Calculated properties

| formula | symmetry | case | theory | remark | result |
|---|---|---|---|---|---|
| cubic Y2O3 | Ia-3 | Si on Y's site, site 24d at 0.28 0 0.25, in the growth that favours it most | r2SCAN with HSE06 band edges | - | formation energy in the +1 charge state with the Fermi level at the valence band maximum -1.46 eV |
| GaAlP2 | P-4m2 | P_i center, under the most favorable growth conditions for the defect | r2SCAN with HSE06 band edges | further charges may be stable | formation energy in the +3 charge state with the Fermi level at the valence band maximum 2.38 eV; formation energy in the +2 charge state with the Fermi level at the valence band maximum 2.62 eV; formation energy in the +1 charge state with the Fermi level at the valence band maximum 2.41 eV; formation energy in the 0 charge state with the Fermi level at the valence band maximum 3.73 eV; formation energy in the -1 charge state with the Fermi level at the valence band maximum 5.05 eV |